DFT results

1. hydroxylated anatase TiO₂(001) at a terminal OH coverage of 4.7 nm⁻², Ti atom (in HI2OTi; bonded to O and 2 I, and to 2 O of the surface) of the adsorbed product of the step O-TiI3* + H2O → O-TiI2(OH)* + HI (earlier: TiI4 binds at O-H and loses I as HI), surface concentration Γ = 0.78 nm⁻²: HSE06 ΔSCF on r²SCAN+rVV10 geometries (remark: not checked against measurements; the real surface's full reconstruction is left out; the product may have lower forms; less sure for a transition metal in a compound) core-level Ti 2p3/2 binding-energy shift (relative to Ti bonded to 4 I in gaseous titanium tetraiodide) -0.28 eV
2. Ge(100)-p(2×2) (clean, buckled dimers), Ti atom (in C6H18N3Ti; bonded to 3 N, and to Ge of the surface) of the adsorbed product of the step Ti(NMe2)4 → Ti(NMe2)3* + NMe2*, surface concentration Γ = 0.78 nm⁻²: HSE06 ΔSCF on r²SCAN+rVV10 geometries (remark: not checked against measurements; the product may have lower forms; less sure, as electrons probably drifted into a level that the hole pulls down; less sure for a transition metal in a compound) core-level Ti 2p3/2 binding-energy shift (relative to Ti bonded to 4 N in gaseous Ti(NMe2)4) -0.36 eV
3. α-cristobalite SiO₂(101) with 4.9 Q³ silanols/nm², Ti atom (in C9H21O3Ti; bonded to 3 O, and to O of the surface) of the adsorbed product of the step O-SiMe3* + Ti(OiPr)4 → O-Ti(OiPr)3* + SiMe3(OiPr) (earlier: SiMe3(NMe2) binds at O-H and loses NMe2 as HNMe2), surface concentration Γ = 0.61 nm⁻²: PBEsol ΔSCF on r²SCAN+rVV10 geometries (remark: not checked against measurements; the product may have lower forms; less sure for a transition metal in a compound) core-level Ti 2p3/2 binding-energy shift (relative to Ti bonded to 4 O in gaseous Ti(OiPr)4) 0.86 eV
4. clean Ta(110) surface, Ti atom (in C6H18N3Ti; bonded to 3 N, and to Ta of the surface) of the adsorbed product of the step Ti(NMe2)4 → Ti(NMe2)3* + NMe2*, surface concentration Γ = 0.81 nm⁻²: RPBE ΔSCF on r²SCAN+rVV10 geometries (remark: not checked against measurements; the product may have lower forms; less sure for a transition metal in a compound) core-level Ti 2p3/2 binding-energy shift (relative to Ti bonded to 4 N in gaseous Ti(NMe2)4, after adding the adsorbate-free surface's work function) -1.38 eV
5. zinc-blende ZnS(110) with one H₂S per top-layer Zn, one third dissociated to SH + H, Ti atom (in Cl3Ti; bonded to 3 Cl, and to S of the surface) of the adsorbed product of the step S-H* + TiCl4 → S-TiCl3* + HCl, surface concentration Γ = 0.82 nm⁻²: r²SCAN ΔSCF on r²SCAN+rVV10 geometries (remark: not checked against measurements; the surface is metastable, as it has a lower form; the product may have lower forms; less sure, as electrons probably drifted into a level that the hole pulls down; less sure for a transition metal in a compound) XPS chemical shift of Ti 2p3/2 vs. Ti bonded to 4 Cl in TiCl₄(g) -3.21 eV, final-state term of ΔBE(Ti 2p3/2) vs. gas-phase TiCl₄ (reference Ti bonded to 4 Cl) -1.99 eV
6. clean TiN(100), surface Ti atom (bonded to 5 N, and to Zn of the adsorbate; level with the adsorbate-free surface's top heavy atom; one of 2 alike) beside the adsorbed product of the step ZnEt2 → ZnEt* + Et*, surface concentration Γ = 0.86 nm⁻²: PBEsol ΔSCF on r²SCAN+rVV10 geometries (remark: its lab check passed, but had no case like this; the product may have lower forms) ΔBE(Ti 2p3/2) vs. the substrate peak -0.07 eV
7. AlN(10-10), with one OH on each top Al and one H on each top N, Ti atom (in C6H18N3Ti; bonded to 3 N, and to O of the surface) of the adsorbed product of the step O-H* + Ti(NMe2)4 → O-Ti(NMe2)3* + HNMe2, coverage 1.08 per nm²: r²SCAN ΔSCF on r²SCAN+rVV10 geometries (remark: not checked against measurements; the surface is metastable, as it has a lower form; the product may have lower forms; less sure for a transition metal in a compound) core-level Ti 2p3/2 binding-energy shift (relative to Ti bonded to 4 N in gaseous Ti(NMe2)4) 0.50 eV, initial-state part of the Ti 2p3/2 shift (relative to Ti bonded to 4 N in gaseous Ti(NMe2)4) 1.12 eV, final-state (screening) part of the Ti 2p3/2 shift (relative to Ti bonded to 4 N in gaseous Ti(NMe2)4) -0.62 eV
8. clean (001) face of TiSi₂ in the C54 structure, surface Ti atom (bonded to 8 Si, and to F of the adsorbate; level with the adsorbate-free surface's top heavy atom) beside intact adsorbed SiF2, surface concentration Γ = 0.64 nm⁻²: PBEsol ΔSCF on r²SCAN+rVV10 geometries (remark: its lab check passed, but had no case like this; the thin slab distorts; the surface is metastable, as it has a lower form; a bond of the surface opens) ΔBE(Ti 2p3/2) vs. the substrate peak 0.63 eV
9. amorphous HfO₂ surface with OH at an areal density of 6.7 nm⁻², Ti atom (bonded to 4 I, and to 2 O of the surface) of intact adsorbed TiI4, surface concentration Γ = 0.84 nm⁻²: PBEsol ΔSCF on r²SCAN+rVV10 geometries (remark: not checked against measurements; one small patch, and a learned potential made the glass; less sure, as electrons probably drifted into a level that the hole pulls down; less sure for a transition metal in a compound) core-level Ti 2p3/2 binding-energy shift (relative to Ti bonded to 4 I in gaseous titanium tetraiodide) -1.41 eV
10. uncovered (111) face of CoSi₂ with a terminal silicon–cobalt–silicon trilayer, Ti atom (in Br3Ti; bonded to 3 Br, and to 4 Si and 3 Co of the surface) of reacted TiBr4 (split into Br3Ti (on Co and Si) and Br (on Co and Si)), surface concentration Γ = 0.91 nm⁻²: r²SCAN ΔSCF on r²SCAN+rVV10 geometries (remark: not checked against measurements; other products may be lower; less sure for a transition metal in a compound) shift in Ti 2p3/2 core ionisation energy (binding energy plus adsorbate-free surface work function) relative to titanium attached to 4 Br in TiBr₄ gas -4.15 eV, initial-state Ti 2p3/2 binding energy shift (vs. Ti bound to 4 Br in gaseous TiBr₄, work function of the adsorbate-free surface added) -0.88 eV, final-state (FS) term of the Ti 2p3/2 CLS (ref. Ti bound to 4 Br in TiBr₄ gas, adsorbate-free surface WF added) -3.27 eV